Computed values

MoAu₅ (P2/m) was studied in r²SCAN, where its DOS near EF (about ±0.4 eV) equals 0.484 states/eV per atom and its largest single-site spin moment (m_max) equals 2.282 μ_B.